According to DFT (r2SCAN), Ni at the (11-21)[1-100] symmetric tilt grain boundary in hcp Ru (substituting for Ru, 1.19 solute atoms per nm²) has a shortest Ni-Ru distance of 2.51 Å, a Bader charge of the Ni solute of 0.02 e and an expansion normal to the boundary, relative to the clean one of -0.02 Å.